DFT results

At the r2SCAN level, the neutral Ga vacancy (next to 4 N) in InGa2N2As (space group No. 44) (30-atom host supercell, chemical potentials taken from the elemental phases) shows a ΔEf of 2.1 eV.
According to PBEsol, the neutral In vacancy (11-fold site) in BaPt4In6 (space group No. 187) (33-atom host supercell, chemical potentials taken from the elemental phases) has a ΔEf of 1.9 eV.
According to r2SCAN+D3(BJ)-ATM, a neutral Ga antisite on the In site (site 1 of 4) in ordered In0.5Ga0.5Se0.625Te0.375 (space group No. 6) (32-atom host supercell, chemical potentials taken from the elemental phases) has a ΔEf of 0.0 eV.
According to r2SCAN+rVV10, the neutral La vacancy (13-fold site) in La9In3O2 (space group No. 164) (28-atom host supercell, chemical potentials taken from the elemental phases) has a ΔEf of 1.4 eV.
At the rev-vdW-DF2 level, the neutral Sn vacancy (next to 3 S and 3 Se) in ordered HfSnS3.5Se0.5 (space group No. 156) (36-atom host supercell, chemical potentials taken from the elemental phases) shows a ΔEf of 2.5 eV.
At the PET-OMAD-S (machine-learned potential) level, the neutral Rh vacancy in MgRh2Si (space group No. 63) (24-atom host supercell, chemical potentials taken from the elemental phases) shows a ΔEf of 2.0 eV.
According to HSE06, a neutral C interstitial in AcCN2F (space group P21/m) (40-atom cell, from the pure elements) has a ΔEf of 4.3 eV.
At the PBEsol level, the neutral Ti vacancy in TiCu2Ge (space group No. 123) (32-atom host supercell, chemical potentials taken from the elemental phases) shows a ΔEf of 2.5 eV.
According to PBEsol, the neutral Se vacancy (next to 3 Hf) in a sheet of Hf2TaSe6 (27-atom host supercell, chemical potentials taken from the elemental phases) has a ΔEf of 2.9 eV.
At the revTPSS level, the neutral Ge vacancy (site 9 of 14) in ordered Sn0.0625Ge0.875Si0.0625 (space group No. 160) (48-atom host supercell, chemical potentials taken from the elemental phases) (remark: doubtful: it includes the strain energy of another functional's geometry) shows a ΔEf of 1.8 eV.
At the PBEsol level, a neutral H interstitial in Zr5Ag (space group P4/mmm) (24-atom cell, Ag-rich) shows a ΔEf of -0.8 eV.
According to PET-OMat-S (machine-learned potential), a neutral Pt vacancy (next to 2 Ni and 10 Pt) in Pt7Ni5 (space group P2/m) (24-atom cell, Pt-rich) has a ΔEf of 1.0 eV.